Simulation summary

* intermetallic NiAgCu4 in P-3m1, (10-10) facet, 9.0 Å thin film: r2SCAN surface energy 1.45 J/m²
* DyFe4Si2 (dysprosium iron silicide) in P4_2/mnm: HSE06 density of states within about 0.4 eV of the Fermi level 0.402 states/eV per atom, spin polarisation near the Fermi level -19.80 %, largest spin moment on one atom 4.938 μB
* BaPdGeSi2 in I4mm, (100) facet, 8.8 Å thin film: HSE06 work function 3.64 eV
* YCuSi (yttrium copper silicide) in P-6m2, (11-20) facet, 4.1 Å thin film: TM calculated band gap 0.00 eV